Calculated properties

r²SCAN gives the (101) surface of Ni3AuZn2 (space group P4/mmm) (8.0 Å film) a work function φ of 4.36 eV. LDA predicts that the (101) surface of Ti3Ru2 (space group P4/mmm) (11.9 Å film) has a work function φ of 3.44 eV. PBEsol+D3 predicts that the (10-10) rhombohedral CaBaF2 surface (space group R-3m) (film thickness 7.5 Å) has a work function φ of 2.49 eV. PBEsol predicts that the (10-10) hexagonal Al3CuCa2 surface (space group P63/mmc) (film thickness 4.8 Å) has a work function φ of 3.22 eV. PBEsol gives the (11-20) surface of GdCd2 (space group P6/mmm) (7.4 Å film) a work function φ of 3.93 eV. HSE06 predicts that the (001) orthorhombic IrRu surface (space group Pmma) (film thickness 18.8 Å) has a work function φ of 5.31 eV. r²SCAN+D3(BJ)-ATM predicts that the (100) tetragonal PdTa2 surface (space group P4/nmm) (film thickness 8.2 Å) has a work function φ of 3.93 eV. HSE06 gives the (11-20) rhombohedral ZnRh2Ba surface (space group R-3m) (film thickness 11.1 Å) a work function φ of 3.18 eV. r²SCAN predicts that the (110) CsCl-type YAl surface (film thickness 12.6 Å) has a work function φ of 3.51 eV. r²SCAN predicts that the (100) tetragonal Ga2NiRuLa surface (space group P4/nmm) (film thickness 8.7 Å) has a work function φ of 3.84 eV. r²SCAN predicts that the (010) surface of V5Mo (space group C2/m) (8.5 Å film) has a work function φ of 4.79 eV. PBEsol+SOC predicts that a (100) film of La3GeN (about 10 Å thick (on the ordered crystal's own axes)) has a work function φ of 2.07 eV. LDA predicts that the (100) surface of Ti5In2Bi (space group I4/mmm) (6.3 Å film) has a work function φ of 4.27 eV. r²SCAN predicts that the (10-10) hexagonal Ti2ZrHf6 surface (space group P6/mmm) (film thickness 12.6 Å) has a work function φ of 3.34 eV. LDA gives the (11-20) trigonal NiCo2Ru3 surface (space group P3m1) (film thickness 6.6 Å) a work function φ of 4.45 eV. r²SCAN predicts that the (110) tetragonal Ni4CoFe5 surface (space group P4/mmm) (film thickness 5.2 Å) has a work function φ of 4.63 eV.